- monoclinic SnPbPCl (P2/m, No. 10): DFT-PBEsol theoretical density 6.257 g/cc, ⟨d$_{NN}$⟩ 2.871 Å, unit cell dimension a 7.128 Å, lattice parameter b 4.143 Å, c 7.448 Å, conventional unit-cell parameter β 108.8 °
- monoclinic La$_5$YTa$_2$O$_{14}$ (C2/m, No. 12): DFT-r2SCAN theoretical density 7.041 g/cc, ⟨d$_{NN}$⟩ 2.151 Å, unit cell dimension a 7.517 Å, lattice parameter b 11.15 Å, c 7.704 Å, conventional unit-cell parameter β 90.15 °
- NaAgPtH4 (I-4m2): DFT-PBEsol theoretical density 7.001 g/cc, ⟨d$_{NN}$⟩ 1.859 Å, unit cell dimension a 5.022 Å, c 6.206 Å, mean nearest-neighbour (NN) distance of sodium for a coordination number of 8 2.361 Å, mean nearest-neighbour (NN) distance of silver for a coordination number of 8 2.361 Å
- trigonal Rb$_2$Bi$_2$Al$_2$O$_7$ (P$\bar{3}$m1, No. 164): DFT-PBE theoretical density 4.922 g/cc, ⟨d$_{NN}$⟩ 2.031 Å, unit cell dimension a 5.854 Å, c 8.581 Å, mean nearest-neighbour (NN) distance of bismuth for a coordination number of 3 2.079 Å
- Nb4P4Se3S (C2): DFT-PBEsol theoretical density 6.321 g/cc, ⟨d$_{NN}$⟩ 2.490 Å, unit cell dimension a 5.885 Å, lattice parameter b 12.25 Å, c 5.883 Å, conventional unit-cell parameter β 108.7 °
- rhombohedral NaLiTaNbS$_6$ (R3, No. 146): DFT-PBE theoretical density 3.951 g/cc, ⟨d$_{NN}$⟩ 2.390 Å, unit cell dimension a 6.524 Å, c 16.97 Å, mean nearest-neighbour (NN) distance of lithium for a coordination number of 6 2.650 Å, mean nearest-neighbour (NN) distance of sodium for a coordination number of 6 2.837 Å
- monoclinic Ta$_3$Nb$_4$VC$_5$N$_3$ (Cm, No. 8): DFT-r2SCAN theoretical density 10.08 g/cc, ⟨d$_{NN}$⟩ 2.189 Å, unit cell dimension a 16.52 Å, lattice parameter b 2.993 Å, c 7.688 Å, conventional unit-cell parameter β 112.3 °
- trigonal Mg$_7$ZnS$_8$ (P3m1, No. 156): DFT-PBE theoretical density 2.251 g/cc, ⟨d$_{NN}$⟩ 2.430 Å, unit cell dimension a 8.048 Å, c 6.470 Å, mean nearest-neighbour (NN) distance of zinc for a coordination number of 4 2.386 Å, mean nearest-neighbour (NN) distance of magnesium for a coordination number of 4 2.462 Å
- LaYO2H2 (P4/nmm): DFT-PBE theoretical density 5.151 g/cc, ⟨d$_{NN}$⟩ 2.333 Å, unit cell dimension a 7.807 Å, c 5.540 Å, mean nearest-neighbour (NN) distance of lanthanum for a coordination number of 8 2.436 Å, mean nearest-neighbour (NN) distance of yttrium for a coordination number of 8 2.367 Å
- rhombohedral NaLiTaNbO$_6$ (R3, No. 146): DFT-PBEsol theoretical density 5.870 g/cc, ⟨d$_{NN}$⟩ 1.975 Å, unit cell dimension a 5.336 Å, c 13.76 Å, mean nearest-neighbour (NN) distance of lithium for a coordination number of 6 2.215 Å, mean nearest-neighbour (NN) distance of sodium for a coordination number of 6 2.414 Å
- rhombohedral Lu$_6$AlGaO$_{12}$ (R$\bar{3}$, No. 148): DFT-PBEsol theoretical density 8.919 g/cc, ⟨d$_{NN}$⟩ 2.031 Å, unit cell dimension a 9.091 Å, c 10.44 Å, mean nearest-neighbour (NN) distance of aluminum for a coordination number of 6 1.934 Å, mean nearest-neighbour (NN) distance of gallium for a coordination number of 6 2.025 Å
- orthorhombic Mn$_3$FeCo$_4$B$_4$ (Amm2, No. 38): DFT-PBEsol theoretical density 8.109 g/cc, ⟨d$_{NN}$⟩ 2.103 Å, unit cell dimension a 4.115 Å, lattice parameter b 7.154 Å, c 6.951 Å, mean nearest-neighbour (NN) distance of iron for a coordination number of 15 2.448 Å
- orthorhombic HfZrTi$_2$NbN$_5$ (Imm2, No. 44): DFT-r2SCAN theoretical density 8.162 g/cc, ⟨d$_{NN}$⟩ 2.178 Å, unit cell dimension a 3.121 Å, lattice parameter b 4.422 Å, c 15.58 Å, mean nearest-neighbour (NN) distance of titanium for a coordination number of 6 2.195 Å
- tetragonal Sn$_2$PbO$_4$ (P4$_2$/mbc, No. 135): DFT-PBEsol theoretical density 6.808 g/cc, ⟨d$_{NN}$⟩ 2.162 Å, unit cell dimension a 8.727 Å, c 6.515 Å, mean nearest-neighbour (NN) distance of lead for a coordination number of 3 2.180 Å, mean nearest-neighbour (NN) distance of tin for a coordination number of 3 2.171 Å
- LaScO3 (P21/m): DFT-PBEsol theoretical density 4.942 g/cc, ⟨d$_{NN}$⟩ 2.086 Å, unit cell dimension a 6.110 Å, lattice parameter b 3.986 Å, c 6.661 Å, conventional unit-cell parameter β 106.1 ° [measured: LaScO3 (perovskite, Pnma): density 5.786 g/cm³ (from unit-cell volume)]
- Cd3ZnTe2Se2 (Cmm2): DFT-PBE theoretical density 5.419 g/cc, ⟨d$_{NN}$⟩ 2.636 Å, unit cell dimension a 8.888 Å, lattice parameter b 8.949 Å, c 6.285 Å, mean nearest-neighbour (NN) distance of tellurium for a coordination number of 4 2.795 Å
- trigonal In$_3$Al$_3$Sb$_2$PAs$_3$ (P31m, No. 157): DFT-PBE theoretical density 4.575 g/cc, ⟨d$_{NN}$⟩ 2.540 Å, unit cell dimension a 7.419 Å, c 7.041 Å, mean nearest-neighbour (NN) distance of phosphorus for a coordination number of 4 2.466 Å, mean nearest-neighbour (NN) distance of antimony for a coordination number of 4 2.745 Å
- Mg2GeSiN4 (P21): DFT-r2SCAN theoretical density 3.828 g/cc, ⟨d$_{NN}$⟩ 1.849 Å, unit cell dimension a 5.386 Å, lattice parameter b 5.065 Å, c 6.530 Å, conventional unit-cell parameter β 90.13 °
- monoclinic TaNb$_3$N$_4$O$_4$ (Cm, No. 8): DFT-PBE theoretical density 5.851 g/cc, ⟨d$_{NN}$⟩ 1.943 Å, unit cell dimension a 13.13 Å, lattice parameter b 3.877 Å, c 6.785 Å, conventional unit-cell parameter β 107.8 °
- tetragonal HfZrPbSiO$_8$ (I$\bar{4}$m2, No. 119): DFT-PBEsol theoretical density 7.115 g/cc, ⟨d$_{NN}$⟩ 1.879 Å, unit cell dimension a 6.747 Å, c 6.490 Å, mean nearest-neighbour (NN) distance of zirconium for a coordination number of 4 2.061 Å, mean nearest-neighbour (NN) distance of hafnium for a coordination number of 4 2.175 Å
- monoclinic Mg$_2$SnSiO$_6$ (Cc, No. 9): DFT-PBEsol theoretical density 4.353 g/cc, ⟨d$_{NN}$⟩ 1.835 Å, unit cell dimension a 9.781 Å, lattice parameter b 8.876 Å, c 5.203 Å, conventional unit-cell parameter β 100.2 °
- tetragonal SrPbZrTiO$_6$ (I$\bar{4}$, No. 82): DFT-PBE theoretical density 6.617 g/cc, ⟨d$_{NN}$⟩ 2.129 Å, unit cell dimension a 5.703 Å, c 8.177 Å, mean nearest-neighbour (NN) distance of strontium for a coordination number of 12 2.871 Å, mean nearest-neighbour (NN) distance of lead for a coordination number of 12 2.873 Å
- hexagonal Hf$_3$Fe$_3$Pb$_2$Ge (P$\bar{6}$, No. 174): DFT-PBEsol theoretical density 12.61 g/cc, ⟨d$_{NN}$⟩ 2.572 Å, unit cell dimension a 7.166 Å, c 3.525 Å, mean nearest-neighbour (NN) distance of germanium for a coordination number of 9 2.582 Å, mean nearest-neighbour (NN) distance of lead for a coordination number of 9 2.826 Å
- cubic Pb$_4$TeSe$_3$ (Pm$\bar{3}$m, No. 221): DFT-PBE theoretical density 7.854 g/cc, ⟨d$_{NN}$⟩ 3.159 Å, unit cell dimension a 6.319 Å, mean nearest-neighbour (NN) distance of tellurium for a coordination number of 6 3.159 Å, mean nearest-neighbour (NN) distance of selenium for a coordination number of 6 3.159 Å